At the harmonic transition-state theory on optB88-vdW//rev-vdW-DF2 level, the dissociation of adsorbed CH3CH2I to adsorbed CH2CH2I and H on Ir(111) with 3.1 preadsorbed acetylacetonate ligands per nm² (1.61 nm² cell, acac: acetylacetonate) (remark: the same calculation in rev-vdW-DF2 missed its lab check on clean surfaces' barriers; the layer has a lower arrangement that the search missed; the barrier may be too high, as the path starts above the reactants' lowest state; the layer rearranges into a higher form than its reference, and a lower one may exist; the search may have missed a lower arrangement of the layer) shows a base-10 logarithm of the forward reaction rate constant in s⁻¹ at 200 °C of -2.3, a base-10 logarithm of the forward reaction rate constant in s⁻¹ at 300 °C of 0.2, a base-10 logarithm of the forward reaction rate constant in s⁻¹ at 400 °C of 2.0 and a log10 of the unblocked reaction probability per gas-surface encounter at 300 °C (no blocking by the layer) of -12.1.

At the harmonic transition-state theory on r2SCAN+rVV10//rev-vdW-DF2 level, the reaction Rh(C2H4)2(acac)* → Rh(C2H4)2* + acac* on Rh(111) precovered with 10.2 Si per nm² (1.57 nm² cell, acac: acetylacetonate) (remark: the same calculation in rev-vdW-DF2 missed its lab check on clean surfaces' barriers; the surface itself rearranges; a bond is so stretched that an adsorbate may be little more than its pieces; an adsorbed state may be short-lived; the saddle has no imaginary mode on a rigid slab; the slab's lower magnetic state isn't used; may be too fast, as any rise to the separated fragments isn't counted) shows a base-10 logarithm of the forward reaction rate constant in s⁻¹ at 200 °C of 11.3, a base-10 logarithm of the forward reaction rate constant in s⁻¹ at 300 °C of 11.6 and a base-10 logarithm of the forward reaction rate constant in s⁻¹ at 400 °C of 11.8.